{"formula": "rhombohedral V₂CAl", "sg": "R3̄m, no. 166", "xc": "DFT (LDA)", "volume [Å³/atom]": 11.6}
{"formula": "orthorhombic HgMg₃SeTe₃", "sg": "Amm2, no. 38", "xc": "r²SCAN+D4+SOC", "volume [Å³/atom]": 31.7}
{"formula": "tetragonal Sc₂PSe", "sg": "P4/mmm, no. 123", "xc": "MACE-MPA-0 (machine-learned potential)", "volume [Å³/atom]": 19.3}
{"formula": "trigonal Ti₃MoAl₂ intermetallic", "sg": "P3̄m1, no. 164", "xc": "PET-MAD-S 1.6 (machine-learned potential)", "volume [Å³/atom]": 15.9}
{"formula": "tetragonal niobium ruthenium silicide (NbRu₅Si₄)", "sg": "P4/mmm, no. 123", "xc": "rMS-RPBEl", "volume [Å³/atom]": 13.0}
{"formula": "Hf2GaN", "sg": "P63/mmc", "xc": "AM05", "volume [Å³/atom]": 15.0}
{"formula": "NiAs-type TiAs", "case": "under 6 GPa pressure", "xc": "r²SCAN+rVV10", "volume [Å³/atom]": 16.8}
{"formula": "tetragonal lanthanum lutetium indium nitride (La₅LuIn₂N₂)", "sg": "I4/mmm, no. 139", "xc": "WC", "volume [Å³/atom]": 25.4}